We ran scalar-relativistic Hartree-Fock on the isolated neutral Sc–Cr diatomic system (pair energy minus the sum of the isolated-atom energies, lowest state found) (remark: not checked against measurements) and found that its interaction energy (1.1 Å apart) is 46.61 eV, its interaction energy (1.2 Å apart) is 31.09 eV, its interaction energy (1.3 Å apart) is 21.23 eV, its interaction energy (1.4 Å apart) is 14.98 eV, its interaction energy (1.5 Å apart) is 10.91 eV and its interaction energy (1.6 Å apart) is 8.160 eV.

We ran DD-PBE0 on F on O's site in amorphous In-Ga-Zn oxide (In:Ga:Zn = 3:2:1) (at an O site originally bonded to Ga at 1.97 Å, In at 2.12 Å, In at 2.19 Å, In at 2.22 Å) (remark: a learned potential made the glass; not checked against measurements; one site in one model) and found that its reaction energy of filling the O vacancy (negative if favourable) (from ½F2, charge 0 when empty and +1 when filled, Fermi level at the conduction band minimum) is -4.50 eV and its reaction energy of filling the O vacancy (negative if favourable) (from ½F2, charge +2 when empty and +1 when filled, Fermi level at the conduction band minimum) is -5.05 eV.